According to r2SCAN, SbBO3 (space group R3c) has a calculated band gap of 3.81 eV. At the HSE06 level, zirconium nitride fluoride (space group P2_1/c) shows a calculated band gap of 3.29 eV. According to HSE06, RbCa(OH)3 (space group R3c) has a calculated band gap of 5.83 eV. According to PBE, MgMn3O4 (space group P-4m2) has a calculated band gap of 0.31 eV.